Computed values

[PET-OMat-S (machine-learned potential)] monoclinic MnSeTe (P21/c): bulk modulus = 96 GPa